Task: estimate the r2SCAN result for Cr_Al in aluminium nitride (+1 charge state with 2 unpaired e⁻).
Answer: distance of the chromium atom from its nominal lattice position 0.04 Å

Q: What does r2SCAN give for Cr_Al in sapphire (aluminium oxide) (uncharged, 3 unpaired e⁻)?
A: The distance of the chromium atom from its nominal lattice position is 0.03 Å.

Task: estimate the r2SCAN result for Cr_Ga in gallium mononitride (+1 charge state with 2 unpaired e⁻).
Answer: distance of the chromium atom from its nominal lattice position 0.02 Å

Task: estimate the r2SCAN result for Cr_B in cubic boron monophosphide (+1 charge state with 2 unpaired e⁻).
Answer: distance of the chromium atom from its nominal lattice position 0.00 Å